According to r2SCAN, Hf₄AlGeC₂ (P6̄m2, No. 187) has a bare plasma frequency ω_pl of 4.25 eV, an rms Fermi velocity ⟨v_F²⟩^(1/2) of 5.78 ×10⁵ m/s, a ρ·λ of 16.5 ×10⁻¹⁶ Ω m², a min. plasma freq. of 3.25 eV, an ω_p,max of 4.66 eV and a resistivity scaling figure of merit ρλ for the best axis of 14.4 ×10⁻¹⁶ Ω m².

At the r2SCAN level, hexagonal lanthana (P3̄m1, No. 164) shows an energy offset between the first and second valence bands of 0.08 eV.

According to r2SCAN+rVV10, K₂CdCl₃F (Immm, No. 71) has a hole effective mass along b of 0.56 m0, a hole effective mass along the a axis of 4.1 m0 and a hole effective mass along c of 26 m0.

According to r2SCAN+rVV10, LaVSb₃ (Pbcm, No. 57) has a 5d-projected local density of states at the Fermi level per eV per lanthanum atom of 0.22, a 4f-projected local density of states at the Fermi level per eV per lanthanum atom of 0.074, a 3d-projected local density of states at the Fermi level per eV per vanadium atom of 0.84, a 5s-projected local density of states at the Fermi level per eV per antimony atom of 0.023 and a 5p-projected local density of states at the Fermi level per eV per antimony atom of 0.24.

At the r2SCAN level, YMg₂ZnSn₂ (Pmc2₁, No. 26) shows a CIELAB lightness L* of 80, an a* (CIELAB colour) of 1, a CIELAB b* of -4 and a C* value in CIELAB color space of 5.

According to r2SCAN, NbV₅W₆ (Immm, No. 71) has a ΔH_f of -0.05 eV/atom.

According to r2SCAN, Ba₄PbZr₃O₁₂ (Im3̄m, No. 229) has an effective mass of electrons of 0.39 m0.

According to r2SCAN, RhPd5Au6 (Immm) has a d_NN(Pd–Au) of 2.81 angstrom and a d_NN(Rh–Au) of 2.82 angstrom.

According to r2SCAN+rVV10, Ba₃P (R3̄m, No. 166) has an avg. Bader charge (Ba) of 0.63 e and an avg. Bader charge (P) of -1.89 e.

According to r2SCAN+rVV10, Cs5BiO4F2 (Amm2) has an atomic volume of 26.6 Å³/atom.

According to r2SCAN+rVV10, CuTe₂I (P2₁/c, No. 14) has an electron effective mass along a direction 20° from the reciprocal axis c* of 0.72 m0, an electron mass parallel to the b-axis of 0.78 m0 and a m_e* (20° from [100]) of 3.5 m0.

At the HSE06 level, Ra₂MgPuO₆ (Fm3̄m, No. 225) shows a computed band gap of 2.70 eV.